crystal	space group	case	functional	remark	top optical phonon [cm-1]
Al₃BN₃P	P3m1, #156	-	PBEsol+D3(BJ)-ATM	without LO-TO splitting	924
NbFeAs	F-43m, #216	-	PET-OMat-S+D3(BJ) (machine-learned potential)	without LO-TO splitting	307
Cd₃BeSe₄	R3m, #160	-	PET-OMat-S (machine-learned potential)	without LO-TO splitting	511
Sr₆ZrO₈	Fm-3m, #225	-	PET-OMat-S+D3(BJ) (machine-learned potential)	without LO-TO splitting	551
L12 TiAl₃	Pm-3m, #221	+0.5% equibiaxial strain in (001)	HSE03	without LO-TO splitting	350
Na₈SF₆	R-3, #148	using the Ag₈SF₆ cell parameters	HSE06	without LO-TO splitting	323
Zn₂OS	I-42d, #122	-	PBEsol	without LO-TO splitting	471
HfZr2NbN4	Pmm2	-	PBEsol	without LO-TO splitting	660
Cu3AsS4	P-43m	+2% uniaxial strain along [110]	r2SCAN	without LO-TO splitting	323
MoN₂F₄	P-1, #2	under 1 GPa pressure	rVV10	without LO-TO splitting	2323
TaSi	I4₁md, #109	-	r2SCAN	without LO-TO splitting	385
Y₂Ag₂Te	P-6m2, #187	-	HSE06	without LO-TO splitting	208
Cs₂ZnCl₄	I4/mmm, #139	-	r2SCAN	without LO-TO splitting	228
Y₂ZnIn	P4/mmm, #123	ε_[001] = +2.4%, uniaxial	PBEsol	without LO-TO splitting	148
ZrNb2Te6	P-31m	-	r²SCAN+rVV10	without LO-TO splitting	246
Ga₃N₂As	P3m1, #156	-	PET-OMAD-S (machine-learned potential)	without LO-TO splitting	609